According to RPBE-D3(0) on r²SCAN+rVV10 geometries, a single N2 molecule on a pristine freestanding hexagonal SiO2 bilayer (remark: r2SCAN+rVV10 missed its lab check on the few such cases measured) has an E_ads (physisorption, negative = bound) of -0.115 eV and an energy at the in-pore minimum relative to the free gas of 0.217 eV. According to rev-vdW-DF2//r²SCAN+rVV10, the reaction AlCH3(g) → AlCH3* (adsorption of a growth species) on clean GaN(000-1) 2x2, Ga adatom model (lateral cell area of 1.05 nm²) (remark: not checked against measurements; a bond of the slab itself opens) has an adsorption energy E_ad (more negative means stronger binding) of -5.01 eV. According to rev-vdW-DF2 on r²SCAN+rVV10 geometries, one N2 molecule on free-standing graphene with a six-atom hole (one ring) whose 6 rim atoms each carry one H (remark: r2SCAN+rVV10 missed its lab check on the few such cases measured) has an E_ads (physisorption, negative = bound) of -0.136 eV.